DFT results

| Compound | Space group | System | Method | Remark | Result | observed |
|---|---|---|---|---|---|---|
| LiMgGaF6 | No. 102 | - | hybrid DFT (HSE06) | - | calculated E_g (direct) 8.82 eV | - |
| Mg3AlMo4N8 | No. 194 | - | DFT (r2SCAN) | - | average volume per atom 9.5 Å^3/atom | - |
| Co2CuSnGe | P-6m2 | - | r2SCAN+rVV10 | - | compression modulus 143 GPa | - |
| ZnAu2O4 | I41/amd | - | DFT (PBEsol) | - | average volume per atom 14.1 Å^3/atom | - |
| antiperovskite Sc3InN | No. 221 | O_i | revTPSS | - | E_b of one added O atom 3.69 eV; V(host + one O atom) − V(host) 5.4 Å³; total magnetic moment of the cell with one extra O atom relative to the pristine cell 0.00 Bohr magnetons | - |
| TaFePd6 | P4/mmm | - | DFT (r2SCAN) | - | maximum on-site magnetic moment 3.56 Bohr magnetons; μ_0M 0.39 T; abs(P(E_F)) 40 %; energy of the lowest non-ferromagnetic order relative to the ferromagnetic state 11 meV per magnetic atom | - |
| TiAuAl2 | No. 123 | - | DFT (r2SCAN) | - | average volume per atom 16.1 Å^3/atom | - |
| Ba2ZnSe3 | No. 62 | - | r2SCAN+rVV10 | - | net magnetic moment μ 0.00 μ_B/atom | - |
| B2 NiGa | Pm-3m | (110) surface | the study of adsorption in the RPA (on RPBE's orbitals and structures) | - | RPA site-preference energy of CO (top minus best other site) -0.27 eV; energy of on-top H relative to its most favourable other adsorption site in the random phase approximation 0.25 eV | - |
| Mg3ZnSe4 | No. 31 | - | DFT (r2SCAN) | - | mass per unit volume 3.71 g/cm^3; decomposition energy ΔE_d (compound minus competing phases) 10 meV/atom; energy of cohesion 3.40 eV per atom | - |
| ZnAlBS4 | No. 82 | - | r2SCAN+rVV10 | - | compression modulus 70 GPa | - |
| Heusler Pd2TiSn | No. 225 | - | DFT (r2SCAN) | - | enthalpy of formation -0.61 eV per atom | - |
| rock-salt MgS | Fm-3m | - | r2SCAN+rVV10 | - | net magnetic moment μ 0.00 μ_B/atom | - |
| CsSCN | No. 62 | - | hybrid DFT (HSE06) | - | calculated E_g (direct) 5.52 eV; bandgap calculated with spin–orbit coupling (SOC) 5.51 eV | - |
| CuZn2GaTe4 | I-42m | (102) surface | the study of adsorption in HSE06+D4 (starting from r2SCAN's structures) | - | HSE06-D4 adsorption energy of CO -0.66 eV | - |
| NiAu | P4/nmm | - | DFT (r2SCAN) | - | mass per unit volume 15.06 g/cm^3; decomposition energy ΔE_d (compound minus competing phases) 87 meV/atom; energy of cohesion 3.95 eV per atom; electronic DOS g(E_F) 0.67 per eV per atom | - |
| Zr3SiC | No. 63 | (010) face | DFT (r2SCAN) | - | work function 4.51 eV | - |
| BaY2O4 | No. 62 | - | DFT (r2SCAN) | - | crystal elongation from the Wulff construction 1.11; flatness of the Wulff construction 1.057; dominant facet family's share of the equilibrium crystal shape (ECS) area 22 %; average surface energy γ_avg of the Wulff particle 1.08 J/m^2; formation energy ΔE_f for a 5 nm crystallite -3.450 eV per atom; degree of sphericity of the equilibrium crystal habit 0.93 | - |
| PrNi2P2 | I4/mmm | - | DFT (r2SCAN) | 4f moments left out | net magnetic moment μ 0.00 μ_B/atom | - |
| alpha-Y2TiO5 | - | - | PBE0 | - | calculated E_g (direct) 6.16 eV; mass per unit volume 4.76 g/cm^3; decomposition energy ΔE_d (compound minus competing phases) -28 meV/atom | - |
| In2ZrSe3 | P21/m | (10-1) surface | r2SCAN+rVV10 | about 0.4 eV less on a face of like energy | electron affinity E_ea calculated with a semilocal XC functional 4.44 eV; VBM depth below vacuum (semi-local functional) 4.67 eV | - |
| CaNiF6 | No. 148 | - | PBEsol with ACBN0's U's | - | average p-shell U value of the most electronegative anion from the ACBN0 functional 9.7 eV | - |
| dolomite CaMg(CO3)2 | No. 148 | - | r2SCAN+U | - | mass per unit volume 2.88 g/cm^3; decomposition energy ΔE_d (compound minus competing phases) -6 meV/atom | density = 2.87 g/cm³ (dolomite, from specific gravity) |
| CaIr2Ga2 | P4/nmm | - | DFT (r2SCAN) | - | net magnetic moment μ 0.00 μ_B/atom | - |
| Hf5Te | No. 12 | - | DFT (r2SCAN) | - | mass per unit volume 12.74 g/cm^3; decomposition energy ΔE_d (compound minus competing phases) 135 meV/atom; energy of cohesion 5.84 eV per atom; electronic DOS g(E_F) 0.64 per eV per atom | - |
| La11ScAu12Bi16 | No. 81 | - | DFT (PBEsol) | - | mass per unit volume 11.30 g/cm^3; decomposition energy ΔE_d (compound minus competing phases) 16 meV/atom | - |
| huntite-type TbGa3(BO3)4 | - | - | DFT (r2SCAN) | - | modulus of rigidity 69 GPa; modulus of elasticity 185 GPa | - |
| dolomite-type CaSn(BO3)2 | - | - | G0W0@r2SCAN (with r2SCAN's spin-orbit coupling added) | - | calculated E_g^dir (G0W0+SOC) 7.37 eV; calculated G0W0+SOC direct–fundamental gap difference 0.35 eV | - |
| Zr3Ru4Ga | No. 123 | - | DFT (PBEsol) | - | modulus of rigidity 90 GPa; modulus of elasticity 235 GPa | - |
| Bi3SbTe6 | No. 11 | Cu_i | the study of a defect (r2SCAN+rVV10, against HSE06's band edges) | - | mid-gap defect formation energy in the most favourable chemical-potential limit 0.11 eV; interstitial formation energy at mid-gap (elemental reference) 0.11 eV | - |
| Co2AlSi2 | No. 164 | S_i | DFT (r2SCAN) | with the framework broken | E_b of one added S atom -2.25 eV | - |
| YPd2Si2 | No. 139 | (116) face | DFT (r2SCAN) | - | work function 4.04 eV | - |